Computed values

- amorphous InGaZnO<sub>4</sub> quenched at 3 K/ps, O atom (bonded to 1 In, 1 Ga and 1 Zn; 2.68 Å from the defect) at an O vacancy holding two H (charge 0; as two H on metals; the missing O was bonded to 3 In and 1 Zn; nearest metals Zn at 1.9 Å, In at 2.2 Å, In at 2.2 Å, In at 2.3 Å and Ga at 3.1 Å): DFT-r2SCAN (remark: such values missed their lab check; a learned potential made the glass) quadrupole coupling C_Q of ¹⁷O 4.95 MHz, field-gradient asymmetry η 0.22